DFT results

Q: What does r2SCAN meta-GGA give for ScNi6As4 (P-6m2, #187)?
A: The ΔEf is -0.5 eV per atom.

Q: What does r2SCAN meta-GGA give for Mg2ZrRh4Ge (P4/mmm, #123)?
A: The Im ε_inter at ħω = 3 eV is 14 and the Im ε_inter at ħω = 5 eV is 12.

Q: What does r2SCAN meta-GGA give for Ca3LaMg4 (P4/mmm, #123)?
A: The Ca–Mg nearest-neighbor distance is 3.43 Å and the La–Mg nearest-neighbor distance is 3.47 Å.

Q: What does r2SCAN+rVV10 give for C12H12BN8O4PbRe (P-1, #2)?
A: The bulk modulus B is 16 GPa.